DFT results

F–Fe pair (neutral atoms, isolated), lowest-energy state found, classical scattering from the repulsive branch, as a function of c.m. collision energy / scalar-relativistic MP2 (remark: not checked against measurements) / momentum transfer cross-section σ_mt at a collision energy of 100 eV 2.17 Å² / momentum transfer cross-section σ_mt at a collision energy of 300 eV 1.23 Å² / momentum transfer cross-section σ_mt at a collision energy of 1000 eV 0.619 Å² / momentum transfer cross-section σ_mt at a collision energy of 3000 eV 0.277 Å²
S–Cu pair (neutral atoms, isolated), lowest-energy state found, classical scattering from the repulsive branch, as a function of c.m. collision energy / scalar-relativistic Hartree-Fock (remark: not checked against measurements) / momentum transfer cross-section σ_mt at a collision energy of 100 eV 2.94 Å² / momentum transfer cross-section σ_mt at a collision energy of 300 eV 1.77 Å² / momentum transfer cross-section σ_mt at a collision energy of 1000 eV 0.939 Å² / momentum transfer cross-section σ_mt at a collision energy of 3000 eV 0.443 Å²
Sc–Pb pair (neutral atoms, isolated), lowest-energy state found, classical scattering from the repulsive branch, as a function of c.m. collision energy / scalar-relativistic CCSD(T) (remark: not checked against measurements) / momentum transfer cross-section σ_mt at a collision energy of 100 eV 5.04 Å² / momentum transfer cross-section σ_mt at a collision energy of 300 eV 3.04 Å² / momentum transfer cross-section σ_mt at a collision energy of 1000 eV 1.63 Å² / momentum transfer cross-section σ_mt at a collision energy of 3000 eV 0.856 Å²
As–I pair (neutral atoms, isolated), lowest-energy state found, classical scattering from the repulsive branch, as a function of c.m. collision energy / scalar-relativistic ωB97M-V (remark: not checked against measurements) / momentum transfer cross-section σ_mt at a collision energy of 100 eV 5.06 Å² / momentum transfer cross-section σ_mt at a collision energy of 300 eV 3.13 Å² / momentum transfer cross-section σ_mt at a collision energy of 1000 eV 1.73 Å² / momentum transfer cross-section σ_mt at a collision energy of 3000 eV 0.904 Å²